First-principles data

Q: What does PBEsol on HSE06 geometries give for interstitial H (charge +1; 5.4 Å into the GaN from the interface at the N face (000-1) of GaN; nearest its centre are H at 0.0 Å, N at 1.0 Å and Ga at 1.9 Å) in a stack of Al<sub>2</sub>SiO<sub>5</sub> layer on the (0001) surface of GaN (remark: atoms' shifts narrowly missed their lab check; one small model of the interface)?
A: The defect-induced initial-state ΔE<sub>B</sub>(Ga 2p) for one atom at a distance of 3.4 Å from the defect center is 0.36 eV and the defect-induced initial-state ΔE<sub>B</sub>(N 1s) for one atom at a distance of 3.4 Å from the defect center is 0.33 eV.

Task: estimate the HSE06 result for a technetium dopant on a titanium site (TcTi) in antiferrodistortive O<sub>3</sub>SrTi (charge -1, spin 1, about C2h symmetry, nucleus: O with 2 Ti at 1.92 to 1.98 Å and 3 Sr at 2.74 to 2.78 Å, 4.39 Å from the atom with the most spin, mean of 4 alike) (remark: some of the distortion may be the host's own).
Answer: isotropic hyperfine parameter a for ¹⁷O -0.67 MHz, uniaxial hyperfine constant b of the oxygen-17 nucleus (A∥ = a + 2b) -0.36 MHz, ¹⁷O nuclear quadrupole coupling e²Qq/h -1.10 MHz, η<sub>Q</sub> 0.10, net unpaired spin inside the atomic Voronoi polyhedron 0.001 electrons and local p-channel spin population (PAW-sphere projection) 0.004 electrons

Q: What does LAK on r²SCAN geometries give for a Zn atom (bonded to 4 O; 2.74 Å from the defect) at interstitial H (charge -1; as H on metal; nearest metals Zn at 1.6 Å, Zn at 2.0 Å, Zn at 2.7 Å, Zn at 2.9 Å and Zn at 3.0 Å) in amorphous gallium-zinc oxide (1:2 Ga:Zn) (remark: such values missed their lab check; a learned potential made the glass; usually not the lowest form at this charge; includes a lasting rearrangement of the glass)?
A: The C_Q (e²qQ/h) of ⁶⁷Zn is 29.7 MHz.

Task: estimate the PBEsol + Landauer transport result for titanium on the Ni sublattice at the Σ3 (111)[1-10] symmetric tilt grain boundary in NiAl with the CsCl structure (GB solute coverage = 3.52 atoms nm⁻²) (remark: the same calculation in r2SCAN missed its lab check on pure metals' clean boundaries; the solute changed the boundary's structure; may not be converged).
Answer: segregation-induced change in GB specific resistance 0.929 fΩ m², specific resistance 1.61 fΩ m², electron reflection coefficient R (mean) 63.5 % and area-normalised Landauer conductance, G/A 0.3951 ×10¹⁵ S/m²

Q: What does r²SCAN ΔSCF give for an In atom (with a share of the trapped electrons; neighbours O at 2.11, 2.18 and 2.21 Å; nearest metal Ga at 2.63 Å; 3.56 Å from the defect) at interstitial H (charge -1; as a hydroxyl; nearest metals Zn at 2.3 Å, Zn at 2.4 Å, Ga at 2.5 Å, Ga at 2.6 Å and Zn at 2.7 Å) in amorphous In-Ga-Zn oxide (In:Ga:Zn = 2:3:1) (remark: not checked against measurements; a learned potential made the glass; metals trap two of the electrons, and in HSE06 such forms are almost never as stable as charge +1; without the cell's charged background, about 0.2 eV higher per unit of positive charge)?
A: The In 3d chemical shift in binding energy, referenced to the average of all In sites in the defect-free film is -0.30 eV.

Task: estimate the r²SCAN result for platinum in an interstitial position (Pt<sub>i</sub>) in FeSi-type RuSi (remark: this charge state isn't settled).
Answer: minimum Pt–Si interatomic distance in charge state 0 2.18 Å

Q: What does r²SCAN give for the recoil ejection of AlF from the surface of pristine Al(100) after an uptake of 12.6 F atoms nm⁻² (kick along the outward normal to the group AlF as a whole with ligands that it shared with its neighbours, which has 5 Al-F, 2 Al-Al and 1 F-Al bonds to the surface and whose Al lies 1.16 Å below the highest atom, 1.27 nm² cell at 0 K)?
A: The average QTAIM charge of the Al atoms directly bonded to it before the impulse is 1.86 e and the average QTAIM charge of the F atoms directly bonded to it before the impulse is -0.89 e.

Q: What does HSE06 give for a cobalt dopant on a lanthanum site (CoLa) in A-type La<sub>2</sub>O<sub>3</sub> (charge 0, spin 2, about Cs symmetry, nucleus: La with 7 O at 2.37 to 2.83 Å, 3.95 Å from the atom with the most spin, mean of 2 alike) (remark: hardly checked against measurements for such a metal; the isotropic part lacks core polarization)?
A: The ¹³⁹La isotropic hyperfine coupling constant is 4.04 MHz and the b(¹³⁹La) (A∥ = a<sub>iso</sub> + 2b) is 0.66 MHz.

Task: estimate the r²SCAN on HSE06 geometries result for the silicon-hydrogen pair (Si<sub>Hf</sub>–H<sub>i</sub>) in hafnium zirconium oxide HfZrO<sub>4</sub> [#7] (polar orthorhombic phase, Hf and Zr in alternate (001) planes, charge 0, spin 1/2, about C1 symmetry, nucleus: O with 1 Si at 1.64 Å, 1 Hf at 2.21 Å and 1 Zr at 2.22 Å, 1.64 Å from the atom with the most spin) (remark: this charge is never the stable one; the sign means little, as η is near 1).
Answer: ¹⁷O nuclear quadrupole coupling e²Qq/h -2.77 MHz

Task: estimate the ωB97X-D3(BJ) result for the reactant complex (RC) for the ligand-exchange reaction Mo(CH<sub>2</sub>CHCH<sub>2</sub>)<sub>4</sub> + Zn(C<sub>2</sub>H<sub>5</sub>)<sub>2</sub> → Mo(CH<sub>2</sub>CHCH<sub>2</sub>)<sub>3</sub>(C<sub>2</sub>H<sub>5</sub>) + Zn(CH<sub>2</sub>CHCH<sub>2</sub>)(C<sub>2</sub>H<sub>5</sub>) in the gas phase (total electron spin 0).
Answer: entropy minus the summed entropies of the isolated reactants, all at 1 bar and 298 K -165.9 J/(mol K) and net Hirshfeld charge on the first reactant moiety 0.06 e

Task: estimate the optB88-vdW//rev-vdW-DF2 result for the surface reaction WOCl<sub>4</sub>* → WCl<sub>4</sub>* + O* on silicon-terminated tetragonal WSi<sub>2</sub>(112) precovered with 4.8 CH<sub>3</sub>/nm² (in-plane cell area 1.24 nm²) (remark: the same calculation in rev-vdW-DF2 missed its lab check on clean surfaces' barriers; includes a transfer of charge that depends on the cell, and is probably overstated).
Answer: E<sub>TS</sub> − E<sub>IS</sub>, with the adsorbed reactant as initial state 1.34 eV

Q: What does r²SCAN give for the (210) surface of MgO [Fm-3m] (15.9 Å slab, with a stepped cut in a cell of 4.20 × 9.38 Å, for the Mg atom 0.95 Å below the outermost atom)?
A: The Bader charge is 1.67 e and the minimum Mg-O distance is 2.019 Å.